Simulation summary

Formula, System, Functional, Remark, Result
alpha-AlF₃, oxygen dopant on a fluorine site, HSE06, the host's gap may be too narrow; not checked against measurements, transition level ε(+/0) measured from the VBM 1.84 eV; transition level ε(+/0) measured down from the CBM 8.70 eV; transition level ε(0/-) measured from the VBM 5.19 eV; transition level ε(0/-) measured down from the CBM 5.34 eV
Ga adatom on free-standing monolayer GaSe, -, dielectric-dependent range-separated hybrid r²SCAN, such values missed their lab check, transition level ε(+/0) measured from the VBM 2.63 eV; transition level ε(+/0) measured down from the CBM 1.10 eV; absolute (+1/0) transition level (vacuum level = 0) -4.16 eV; transition level ε(0/-) measured from the VBM 2.68 eV; transition level ε(0/-) measured down from the CBM 1.06 eV; absolute (0/-1) transition level (vacuum level = 0) -4.12 eV